According to HSE06 on r2SCAN geometries, an O atom (bonded to 1 In, 1 Ga and 1 Zn; 3.19 Å from the defect) at interstitial H (charge -1; as H on metal; nearest metals Zn at 1.7 Å, Zn at 1.7 Å, Zn at 2.6 Å, Zn at 2.8 Å and Zn at 3.3 Å) in amorphous form of InGaZnO₄ (remark: such values missed their lab check; a learned potential made the glass; usually not the lowest form at this charge; includes a lasting rearrangement of the glass) has a ¹⁷O quadrupole coupling C_Q (eQV_zz/h) of 4.72 MHz.